## In2Te3 (Imm2, no. 44), at a temperature of 300 K
r²SCAN+rVV10 results
cubic anharmonicity of the forces at classical thermal amplitudes as a percentage of the harmonic term: 21
four-phonon share of heat-carrying phonon scattering in per cent: 24
tunnelling contribution as a percentage of thermal conductivity: 3

## cubic YOF (F-43m), at 300 K
DFT (r2SCAN) results
cubic anharmonicity of the forces at classical thermal amplitudes as a percentage of the harmonic term: 15
four-phonon share of heat-carrying phonon scattering in per cent: 5
tunnelling contribution as a percentage of thermal conductivity: 3

## cation-ordered wurtzite Zn3WN4, at a temperature of 300 K
DFT (r2SCAN) results
cubic anharmonicity of the forces at classical thermal amplitudes as a percentage of the harmonic term: 15
four-phonon share of heat-carrying phonon scattering in per cent: 9
tunnelling contribution as a percentage of thermal conductivity: 0.00

## Ba2MgBiSb (Cmc21, no. 36), at a temperature of 300 K
r²SCAN+rVV10 results
cubic anharmonicity of the forces at classical thermal amplitudes as a percentage of the harmonic term: 19
four-phonon share of heat-carrying phonon scattering in per cent: 7
tunnelling contribution as a percentage of thermal conductivity: 4

## Sr3P14 (P21/c, no. 14), at a temperature of 600 K
DFT (r2SCAN) results
cubic anharmonicity of the forces at classical thermal amplitudes as a percentage of the harmonic term: 24
four-phonon share of heat-carrying phonon scattering in per cent: 20
tunnelling contribution as a percentage of thermal conductivity: 56

## zinc-blende AlN, at a temperature of 300 K
DFT (r2SCAN) results
cubic anharmonicity of the forces at classical thermal amplitudes as a percentage of the harmonic term: 12
four-phonon share of heat-carrying phonon scattering in per cent: 2
tunnelling contribution as a percentage of thermal conductivity: 1

## Ba2TaWO6 (Fm-3m, no. 225), at a temperature of 300 K
r²SCAN+U results
cubic anharmonicity of the forces at classical thermal amplitudes as a percentage of the harmonic term: 15
four-phonon share of heat-carrying phonon scattering in per cent: 8
tunnelling contribution as a percentage of thermal conductivity: 3

## YBO3 (Cmcm), at 300 K
DFT (r2SCAN) results
cubic anharmonicity of the forces at classical thermal amplitudes as a percentage of the harmonic term: 11
four-phonon share of heat-carrying phonon scattering in per cent: 4
tunnelling contribution as a percentage of thermal conductivity: 5

## LiCo2O4 (P2/m), at 600 K
r²SCAN+U results
cubic anharmonicity of the forces at classical thermal amplitudes as a percentage of the harmonic term: 19
four-phonon share of heat-carrying phonon scattering in per cent: 30
tunnelling contribution as a percentage of thermal conductivity: 8

## Ca2HfSnO6 (P21/c, no. 14), at a temperature of 600 K
DFT (r2SCAN) results
cubic anharmonicity of the forces at classical thermal amplitudes as a percentage of the harmonic term: 21
four-phonon share of heat-carrying phonon scattering in per cent: 14
tunnelling contribution as a percentage of thermal conductivity: 24

## CuCr3O8 (C2/m, no. 12), at a temperature of 600 K
r²SCAN+U results
cubic anharmonicity of the forces at classical thermal amplitudes as a percentage of the harmonic term: 23
four-phonon share of heat-carrying phonon scattering in per cent: 28
tunnelling contribution as a percentage of thermal conductivity: 29

## BaY2F8 (C2/m, no. 12), at a temperature of 600 K
DFT (r2SCAN) results
cubic anharmonicity of the forces at classical thermal amplitudes as a percentage of the harmonic term: 24
four-phonon share of heat-carrying phonon scattering in per cent: 17
tunnelling contribution as a percentage of thermal conductivity: 36